{"formula": "Cd3SSeTe", "sg": "P3m1", "case": "+3% biaxial strain in the (0001) plane", "xc": "DFT (PBEsol)", "lowest optical-branch frequency at the BZ center (negative for an imaginary mode) [1/cm]": 31.09}
{"formula": "ordered Cd0.5Zn0.5O", "sg": "P3m1, no. 156", "xc": "PBE+D3", "lowest optical-branch frequency at the BZ center (negative for an imaginary mode) [1/cm]": 64.65}
{"formula": "GaBiSe2Te", "sg": "R3m, no. 160", "xc": "PET-OMAD-S+D3(BJ) (machine-learned potential)", "lowest optical-branch frequency at the BZ center (negative for an imaginary mode) [1/cm]": 45.28}
{"formula": "AlCuCo", "sg": "Imma, no. 74", "xc": "EAM (force field)", "lowest optical-branch frequency at the BZ center (negative for an imaginary mode) [1/cm]": 11.22}
{"formula": "SnZn2Hg", "sg": "F-43m, no. 216", "xc": "PET-OMat-S (machine-learned potential)", "lowest optical-branch frequency at the BZ center (negative for an imaginary mode) [1/cm]": 30.70}
{"formula": "ordered Sn0.5GeSi1.5N4", "sg": "Pm, no. 6", "case": "biaxially strained by +2.4% in the (010) plane", "xc": "DFT (r2SCAN)", "lowest optical-branch frequency at the BZ center (negative for an imaginary mode) [1/cm]": 94.01, "mean high-frequency relative permittivity": 4.666, "directionally averaged long-wavelength refractive index": 2.160}
{"formula": "Sb2O3", "sg": "P-3m1, no. 164", "xc": "r2SCAN+D4", "lowest optical-branch frequency at the BZ center (negative for an imaginary mode) [1/cm]": -191.3}
{"formula": "C", "case": "free-standing 2D crystal, uniaxial ΔL/L0 = +1% along the in-plane direction orthogonal to a shortest lattice vector", "xc": "GFN1-xTB (tight binding)", "lowest optical-branch frequency at the BZ center (negative for an imaginary mode) [1/cm]": 771.2}